tetragonal Hg2S7Zn5 [I-4m2, tetragonal], -1% isotropic strain within the (001) plane by GGA-PBEsol => CBM effective mass 0.13 m_e
rhombohedral CuIO2Sr2 [R-3m, rhombohedral] by GW (G0W0 from r²SCAN) => theoretical smallest valence-to-conduction band gap at the same k-point 3.690 eV
hexagonal LuTe2Tl [P63/mmc, hexagonal] by HSE06 hybrid DFT => elastic stiffness c33 59.84 GPa, elastic stiffness c44 20.32 GPa, polycrystalline Poisson's ratio ν (Hill average) 0.253, v_L (polycrystal) 2.751 km s⁻¹, transverse acoustic velocity v_T in polycrystalline form 1.582 km s⁻¹, θ_D from elastic constants 161.3 K
InAl4AsSb4 [I-4], at 1 GPa by r²SCAN+rVV10 => volume per atom 28 Å3/atom